[PW91] MgZnSiO4 (space group I212121), Al substituting for Zn, 1 in 4 (remark: doubtful: it includes the strain energy of another functional's geometry): substitution energy = -0.9 eV
[PBEsol+D3] zinc-blende MgSe (space group F-43m), Au substituting for Mg, 1 in 27 (remark: doubtful: it includes the strain energy of another functional's geometry): substitution energy = 3.8 eV
[PET-OMat-S (machine-learned potential)] monoclinic Cd3Zn2S4Te (space group Cm, monoclinic), Mn_Zn center (next to 1 S and 3 Te), 1-in-6 replacement: substitution energy = 0.7 eV
[DFT-LDA] 1T-SnSe2, Br_Se center, 1-in-18 replacement (remark: doubtful: it includes the strain energy of another functional's geometry): substitution energy = -1.0 eV
[DFT-LDA] MoReSn2S8 (space group Pmm2), Bi substituting for Sn (site 2 of 2), 1 in 4 (remark: doubtful: it includes the strain energy of another functional's geometry): substitution energy = 0.7 eV
[DFT-LDA] rhombohedral GaAlP2 (space group R3m, rhombohedral), Zn_Al center, 1-in-7 replacement (remark: doubtful: it includes the strain energy of another functional's geometry): substitution energy = 1.6 eV
[PET-MAD-S 1.6 (machine-learned potential)] LaAlTe3 (space group I-4m2), Sr substituting for La, 1 in 5: substitution energy = 0.4 eV
[PBE+D3(BJ)] α-Si3N4 (space group P31c, trigonal), C_N center (site 2 of 4), 1-in-16 replacement (remark: doubtful: it includes the strain energy of another functional's geometry): substitution energy = 3.3 eV
[DFT (PBE)] marcasite LiO2 (space group Pnnm), F substituting for O, 1 in 16: substitution energy = -0.3 eV
[DFT (PBE)] rhombohedral Li2TaNbO6 (space group R3, rhombohedral), Hg_Li center (site 2 of 2), 1-in-8 replacement: substitution energy = 5.9 eV
[vdW-DF2] B2 LaZn, Cu_Zn center, 1-in-16 replacement (remark: doubtful: it includes the strain energy of another functional's geometry): substitution energy = 0.7 eV
[DFT (PBE)] trigonal Ga2PAs (space group P3m1, trigonal), S_P center, 1-in-9 replacement (remark: doubtful): substitution energy = 0.3 eV
[DFT (PBE)] triclinic In3Ga4P7 (space group P1, triclinic), Pb_In center (site 2 of 3), 1-in-6 replacement (remark: doubtful: it includes the strain energy of another functional's geometry): substitution energy = 1.5 eV
[rSCAN] rutile-type IrO2, F_O center, 1-in-16 replacement (remark: doubtful: it includes the strain energy of another functional's geometry): substitution energy = 0.1 eV
[DFT (PBEsol)] SrSO3 (space group P21/m), V substituting for S, 1 in 6: substitution energy = -1.0 eV
[PET-OMat-S (machine-learned potential)] orthorhombic TiTaSi4 (space group F222, orthorhombic), Mo_Ti center, 1-in-6 replacement: substitution energy = 0.3 eV